orthorhombic ScGa2AlN4 in Amm2, substitutional Se on the N site (next to 1 Al, 2 Ga and 1 Sc), 1 in every 16 substituted by MACE-MPA-0 (machine-learned potential) -> ΔE_sub 1.85 eV
Ca2CuO3 in Immm, Ga substituting for Cu, 1 in 5 by PET-OMat-S (machine-learned potential) -> ΔE_sub -1.09 eV
hexagonal potassium nitride (K3N) in P63/mcm, substitutional P on the N site, 1 in every 6 substituted by r²SCAN -> ΔE_sub -2.10 eV
tetragonal Hg4ZnSeTe4 in I-4, substitutional Ga on the Hg site, 1 in every 12 substituted by LDA (remark: doubtful: it includes the strain energy of another functional's geometry) -> ΔE_sub 0.22 eV
cubic ScCuZnAl in F-43m, substitutional Ti on the Sc site, 1 in every 8 substituted by SOGGA (remark: doubtful: it includes the strain energy of another functional's geometry) -> ΔE_sub 0.71 eV
Ba2RuInO6 in Fm-3m, Cd substituting for In, 1 in 4 by r²SCAN (remark: not the ground state) -> ΔE_sub 2.25 eV
tetragonal Ti3Cu2Ga in P4/mmm, substitutional Hg on the Ga site, 1 in every 4 substituted by MS-PBEl (remark: doubtful: it includes the strain energy of another functional's geometry) -> ΔE_sub 1.07 eV
orthorhombic Mg5Si3 in Fmmm, substitutional As on the Si site (5-fold site), 1 in every 12 substituted by r²SCAN -> ΔE_sub -1.00 eV
Be2Hf in P6/mmm, Sc substituting for Hf, 1 in 12 by GGA-PBEsol -> ΔE_sub 0.41 eV
monoclinic AuCu6Sn5 in Pm, substitutional In on the Sn site (site 4 of 5), 1 in every 10 substituted by BEEF-vdW (remark: doubtful: it includes the strain energy of another functional's geometry) -> ΔE_sub 0.08 eV
cubic double perovskite strontium aluminum niobate, substitutional Ru on the Al site, 1 in every 4 substituted by r²SCAN+D3(BJ)-ATM -> ΔE_sub 6.47 eV
orthorhombic aluminum tetraoxycarbide (Al4CO4) in Cmc21, substitutional S on the C site, 1 in every 4 substituted by PET-OMat-S (machine-learned potential) -> ΔE_sub 2.34 eV
hexagonal MgYZn4 in P6/mmm, substitutional Sn on the Mg site, 1 in every 6 substituted by r²SCAN-L (remark: doubtful: it includes the strain energy of another functional's geometry) -> ΔE_sub 0.41 eV
monoclinic MgZn2O3 in Pm, substitutional Cd on the Zn site (site 4 of 4), 1 in every 16 substituted by r²SCAN+SOC (remark: doubtful: it includes the strain energy of another functional's geometry) -> ΔE_sub 1.11 eV
Ag3AuSe2 in R32, Cd substituting for Ag, 1 in 12 by r²SCAN -> ΔE_sub 0.08 eV
AgInTe2 in I-42d, Se substituting for Te, 1 in 16 by GGA-PBEsol -> ΔE_sub -0.23 eV
tetragonal zinc orthotitanate (Zn2TiO4) in P4322, substitutional vanadium on the Ti site, 1 in every 4 substituted by HSE (remark: doubtful: it includes the strain energy of another functional's geometry) -> ΔE_sub 1.88 eV
cubic TiFe3C in Pm-3m, substitutional W on the Ti site, 1 in every 8 substituted by r²SCAN -> ΔE_sub 1.75 eV
rhombohedral Ta3Ru4Al in R-3m, substitutional Mn on the Ta site (8-fold site), 1 in every 12 substituted by r²SCAN -> ΔE_sub -1.03 eV
triclinic Si3C2Ge in P1, substitutional In on the Si site (site 1 of 6), 1 in every 12 substituted by r²SCAN (remark: doubtful: two programs disagree under PBEsol) -> ΔE_sub 1.92 eV
monoclinic Zn3Mo2O9 in P21/m, substitutional Pb on the Mo site (site 2 of 2), 1 in every 4 substituted by LDA (remark: doubtful: it includes the strain energy of another functional's geometry) -> ΔE_sub 9.47 eV
zinc silicate phase II, substitutional Sc on the Zn site, 1 in every 8 substituted by r²SCAN+rVV10 -> ΔE_sub -2.51 eV
Cr3Ir in Pm-3n, Zn substituting for Ir, 1 in 8 by HSE -> ΔE_sub 0.74 eV
tetragonal ScHfP2 in I41/amd, substitutional Y on the Hf site, 1 in every 8 substituted by PET-OMat-S (machine-learned potential) -> ΔE_sub -0.64 eV
Ni3AuInBi in P3m1, Pb substituting for In, 1 in 6 by PET-OMAD-S (machine-learned potential) -> ΔE_sub 0.90 eV
trigonal TaMoSi2C4 in P3m1, substitutional Ga on the Mo site, 1 in every 4 substituted by MACE-MPA-0 (machine-learned potential) -> ΔE_sub 0.80 eV
NiTa2O6 in P42/mnm, Rh substituting for Ni, 1 in 4 by r²SCAN -> ΔE_sub 2.10 eV
tetragonal Ti5Ta3N4 in P4mm, substitutional Zr on the Ti site (site 1 of 5), 1 in every 20 substituted by PET-OMAD-S (machine-learned potential) -> ΔE_sub 0.45 eV
cubic tantalum (Ta) in Im-3m, substitutional Y impurity, 1 in every 32 substituted by SevenNet-0 (machine-learned potential) -> ΔE_sub 1.76 eV
hexagonal Zr3N2S in P63/mmc, substitutional Br on the S site, 1 in every 6 substituted by r²SCAN -> ΔE_sub 2.34 eV
monoclinic La4GeBiTe2 in P2/m, substitutional Sb on the Bi site, 1 in every 4 substituted by GGA-PBEsol -> ΔE_sub -0.50 eV
tetragonal Ti2CrIr in P4/mmm, substitutional Ag on the Ir site, 1 in every 8 substituted by vdW-DF2 (remark: doubtful: it includes the strain energy of another functional's geometry) -> ΔE_sub 2.41 eV